## CdLa5S8 (I-4, #82)
DFT (PBEsol) results
DOS near EF (about ±0.4 eV): 0.356 states/eV per atom
Hill shear modulus: 30.63 GPa
Young's modulus (Voigt–Reuss–Hill average): 80.62 GPa
elastic tensor component C11: 127.0 GPa
elastic tensor component C12: 36.10 GPa
elastic tensor component C13: 49.03 GPa

## LiNbIrAl (P-42m, #111), under biaxial strain of +0.8% in the (100) plane
DFT-LDA results
DOS near EF (about ±0.4 eV): 0.267 states/eV per atom

## La4Sc4Ge4CN (Cmmm), +0.8% uniaxial strain along [100]
DFT (PBEsol) results
DOS near EF (about ±0.4 eV): 0.499 states/eV per atom
energy difference ΔE with respect to the unstrained lattice: 0.731 meV/atom
σ (uniaxial, tension positive): 1.451 GPa

## W2Pt4CuNi (P4/nmm, #129)
r2SCAN meta-GGA results
DOS near EF (about ±0.4 eV): 0.630 states/eV per atom

## Zn5Ir6Al (Immm, #71), -2% [100] uniaxial strain
vdW-DF results
DOS near EF (about ±0.4 eV): 0.686 states/eV per atom

## CuGa2Te4 (Aem2)
HSE06 hybrid DFT results
DOS near EF (about ±0.4 eV): 0.390 states/eV per atom

## FePt12In3 (P4/mmm, #123)
r2SCAN meta-GGA results
DOS near EF (about ±0.4 eV): 0.631 states/eV per atom
spin polarisation near the Fermi level: 3.20 %
maximum atom-resolved spin moment: 3.629 μ_B

## Ti2NbSn (P4_2/mmc, #131)
r2SCAN meta-GGA results
DOS near EF (about ±0.4 eV): 1.104 states/eV per atom
spin polarisation near the Fermi level: 1.28 %
maximum atom-resolved spin moment: 0.677 μ_B

## Yb3Ag2HgGe3 (Ima2, #46)
DFT (PBEsol) results
remark: doubtful: the average over energy may be far from the value at the Fermi level itself, and can even change the other way
DOS near EF (about ±0.4 eV): 4.372 states/eV per atom

## Sc2HfZr2Co2 (P1, #1), +2% [100] uniaxial strain
DFT-LDA results
remark: doubtful: the average over energy may be far from the value at the Fermi level itself, and can even change the other way
DOS near EF (about ±0.4 eV): 1.169 states/eV per atom

## VNiSi (Pnma), +0.75% shear strain between [001] and [100]
r2SCAN meta-GGA results
DOS near EF (about ±0.4 eV): 0.724 states/eV per atom
energy difference ΔE with respect to the unstrained lattice: 0.213 meV/atom
shearing stress (τ): 0.784 GPa

## IrCo5Ni (Cmmm), +3% biaxial strain in the (100) plane
r2SCAN meta-GGA results
DOS near EF (about ±0.4 eV): 0.933 states/eV per atom
spin polarisation near the Fermi level: -52.91 %
maximum atom-resolved spin moment: 2.030 μ_B